First-principles data

strontium–rhodium neutral-atom pair in isolation, lowest-lying state found, central collision (b = 0), energy in the centre-of-mass frame / scalar-relativistic Hartree-Fock (remark: not checked against measurements) / apsis of the collision at 3 eV 1.989 angstrom / apsis of the collision at 10 eV 1.640 angstrom / apsis of the collision at 30 eV 1.397 angstrom / apsis of the collision at 100 eV 1.136 angstrom / apsis of the collision at 300 eV 0.910 angstrom / apsis of the collision at 1000 eV 0.667 angstrom
titanium–nickel neutral-atom pair in isolation, lowest-lying state found, central collision (b = 0), energy in the centre-of-mass frame / scalar-relativistic Hartree-Fock (remark: not checked against measurements) / apsis of the collision at 10 eV 1.520 angstrom / apsis of the collision at 30 eV 1.180 angstrom / apsis of the collision at 100 eV 0.916 angstrom / apsis of the collision at 300 eV 0.701 angstrom / apsis of the collision at 1000 eV 0.512 angstrom / apsis of the collision at 3000 eV 0.3494 angstrom
an isolated pair of neutral N and Ar atoms, lowest electronic state found, head-on collision, by centre-of-mass energy / scalar-relativistic PBE0 (remark: not checked against measurements) / apsis of the collision at 1000 eV 0.3288 angstrom / apsis of the collision at 3000 eV 0.1978 angstrom
helium–calcium neutral-atom pair in isolation, lowest-lying state found, central collision (b = 0), energy in the centre-of-mass frame / scalar-relativistic LDA (remark: not checked against measurements) / apsis of the collision at 1000 eV 0.2019 angstrom / apsis of the collision at 3000 eV 0.1026 angstrom
potassium–xenon neutral-atom pair in isolation, lowest-lying state found, central collision (b = 0), energy in the centre-of-mass frame / scalar-relativistic CCSD(T) (remark: not checked against measurements) / apsis of the collision at 1000 eV 0.608 angstrom / apsis of the collision at 3000 eV 0.4134 angstrom
yttrium–osmium neutral-atom pair in isolation, lowest-lying state found, central collision (b = 0), energy in the centre-of-mass frame / scalar-relativistic MP2 (remark: not checked against measurements; lacks spin-orbit coupling, which matters here) / apsis of the collision at 30 eV 1.378 angstrom / apsis of the collision at 100 eV 1.160 angstrom
copper–tin neutral-atom pair in isolation, lowest-lying state found, central collision (b = 0), energy in the centre-of-mass frame / scalar-relativistic ωB97M-V (remark: not checked against measurements) / apsis of the collision at 1 eV 1.875 angstrom / apsis of the collision at 3 eV 1.773 angstrom / apsis of the collision at 10 eV 1.585 angstrom / apsis of the collision at 30 eV 1.358 angstrom / apsis of the collision at 100 eV 1.102 angstrom / apsis of the collision at 300 eV 0.868 angstrom
gallium–tantalum neutral-atom pair in isolation, lowest-lying state found, central collision (b = 0), energy in the centre-of-mass frame / scalar-relativistic MP2 (remark: not checked against measurements; lacks spin-orbit coupling, which matters here; less sure, as one determinant describes the pair poorly) / apsis of the collision at 1 eV 1.928 angstrom / apsis of the collision at 3 eV 1.837 angstrom / apsis of the collision at 10 eV 1.616 angstrom
titanium–cadmium neutral-atom pair in isolation, lowest-lying state found, central collision (b = 0), energy in the centre-of-mass frame / scalar-relativistic CCSD(T) (remark: not checked against measurements) / apsis of the collision at 1 eV 2.390 angstrom / apsis of the collision at 3 eV 2.050 angstrom / apsis of the collision at 10 eV 1.702 angstrom / apsis of the collision at 30 eV 1.397 angstrom / apsis of the collision at 100 eV 1.081 angstrom / apsis of the collision at 300 eV 0.828 angstrom
an isolated pair of neutral Na and Bi atoms, lowest electronic state found, head-on collision, by centre-of-mass energy / scalar-relativistic LDA (remark: not checked against measurements; lacks spin-orbit coupling, which matters here) / apsis of the collision at 1 eV 2.092 angstrom / apsis of the collision at 3 eV 1.921 angstrom / apsis of the collision at 10 eV 1.618 angstrom / apsis of the collision at 30 eV 1.326 angstrom / apsis of the collision at 100 eV 1.040 angstrom
potassium–mercury neutral-atom pair in isolation, lowest-lying state found, central collision (b = 0), energy in the centre-of-mass frame / scalar-relativistic PBE0 (remark: not checked against measurements) / apsis of the collision at 1 eV 2.558 angstrom / apsis of the collision at 3 eV 2.204 angstrom / apsis of the collision at 10 eV 1.789 angstrom / apsis of the collision at 30 eV 1.452 angstrom / apsis of the collision at 100 eV 1.128 angstrom / apsis of the collision at 300 eV 0.870 angstrom
argon–bromine neutral-atom pair in isolation, lowest-lying state found, central collision (b = 0), energy in the centre-of-mass frame / scalar-relativistic LDA (remark: not checked against measurements) / apsis of the collision at 1000 eV 0.531 angstrom / apsis of the collision at 3000 eV 0.3572 angstrom
vanadium–gold neutral-atom pair in isolation, lowest-lying state found, central collision (b = 0), energy in the centre-of-mass frame / scalar-relativistic MP2 (remark: not checked against measurements) / apsis of the collision at 1 eV 1.845 angstrom / apsis of the collision at 3 eV 1.750 angstrom / apsis of the collision at 30 eV 1.342 angstrom / apsis of the collision at 100 eV 1.089 angstrom / apsis of the collision at 300 eV 0.864 angstrom / apsis of the collision at 1000 eV 0.644 angstrom
phosphorus–gallium neutral-atom pair in isolation, lowest-lying state found, central collision (b = 0), energy in the centre-of-mass frame / scalar-relativistic MP2 (remark: not checked against measurements) / apsis of the collision at 1 eV 1.680 angstrom / apsis of the collision at 3 eV 1.585 angstrom / apsis of the collision at 10 eV 1.406 angstrom / apsis of the collision at 30 eV 1.180 angstrom / apsis of the collision at 100 eV 0.907 angstrom / apsis of the collision at 300 eV 0.694 angstrom
sodium–iron neutral-atom pair in isolation, lowest-lying state found, central collision (b = 0), energy in the centre-of-mass frame / scalar-relativistic CCSD(T) (remark: not checked against measurements) / apsis of the collision at 1000 eV 0.4152 angstrom / apsis of the collision at 3000 eV 0.2696 angstrom
an isolated pair of neutral Sb and La atoms, lowest electronic state found, head-on collision, by centre-of-mass energy / scalar-relativistic r2SCAN (remark: not checked against measurements) / apsis of the collision at 300 eV 1.015 angstrom / apsis of the collision at 1000 eV 0.743 angstrom / apsis of the collision at 3000 eV 0.535 angstrom